compound & case & functional & remark & result \\
\hline
amorphous HfO$_2$ with 6.7 OH groups/nm² & F atom (bonded to Xe; accepting an H bond from O) of intact adsorbed XeF2, coverage 0.84 per nm² & r2SCAN ΔSCF on r2SCAN+rVV10 geometries & not checked against measurements; one small patch, and a learned potential made the glass; at best metastable, as a reacted form is lower & initial-state term of ΔE$_B$(F 1s) relative to F attached to Xe in XeF$_2$ gas 0.68 eV \\
β-Si$_3$N$_4$ (0001) with surface densities of 6.0 nm⁻² for NH$_2$ and 6.0 nm⁻² for NH & F atom (in F5Mo; bonded to Mo; 4.0 Å above the adsorbate-free surface's top heavy atom) of reacted MoF6 (split into F5H2MoN (with NH2 from the slab, with no bond to the surface) and F (on Si)), coverage 0.67 per nm² & r2SCAN ΔSCF on r2SCAN+rVV10 geometries & not checked against measurements; other products may be lower & initial-state term of ΔE$_B$(F 1s) relative to F attached to Mo in MoF$_6$ gas -3.23 eV \\
clean NiSi(010) (Pnma setting, b the shortest axis) & F atom (bonded to Mo; 4.3 Å above the adsorbate-free surface's top heavy atom; one of 2 alike) of intact adsorbed MoF6, coverage 0.89 per nm² & r2SCAN ΔSCF on r2SCAN+rVV10 geometries & not checked against measurements; the thin slab distorts; the surface is metastable, as it has a lower form; partly dissociated, with a bond stretched by over 18%; at best metastable, as a reacted form is lower & F 1s CLS in the initial-state approximation, relative to F bonded to Mo in gas-phase MoF$_6$, after addition of the adsorbate-free slab's work function -2.46 eV \\
clean Si(100)-p(2×2) surface with asymmetric dimers & F atom (bonded to Ta; F-Ta 1.88 Å; one of 3 alike) of intact adsorbed TaF5, coverage 0.85 per nm² & r2SCAN ΔSCF on r2SCAN+rVV10 geometries & not checked against measurements; partly dissociated, with a bond stretched by over 18% & initial-state part of the F 1s shift (relative to F bonded to Ta in gaseous TaF5, 1.84 Å from its heavy neighbour) -0.70 eV \\
hydroxyl-terminated α-Al$_2$O$_3$(0001) at a bridging OH coverage of 15.3 nm⁻² & F atom (in F5W; bonded to W) of the adsorbed product of the step O-H* + WF6 → O-WF5* + HF, coverage 0.73 per nm² & r2SCAN ΔSCF on r2SCAN+rVV10 geometries & not checked against measurements; the product may have lower forms & initial-state term of ΔE$_B$(F 1s) relative to F attached to W in WF$_6$ gas -3.47 eV \\
α-cristobalite SiO2(101) with 4.9 single silanols per nm² & F atom (in F5W; bonded to W; accepting an H bond from O; one of 5 alike) of the adsorbed product of the step O-H* + WF6 → O-WF5* + HF, coverage 0.61 per nm² & r2SCAN ΔSCF on r2SCAN+rVV10 geometries & not checked against measurements; the product may have lower forms & initial-state term of ΔE$_B$(F 1s) relative to F attached to W in WF$_6$ gas -0.45 eV \\
bare TiN(100) surface & F atom (in C4F6; bonded to C; F-C 1.30 Å; one of 2 alike) of reacted octafluorocyclobutane (split into C4F6 (on Ti) and 2 × F (on Ti)), coverage 0.86 per nm² & r2SCAN ΔSCF on r2SCAN+rVV10 geometries & not checked against measurements; other products may be lower & F 1s CLS in the initial-state approximation, relative to F bonded to C in gas-phase C$_4$F$_8$, after addition of the adsorbate-free slab's work function -0.59 eV \\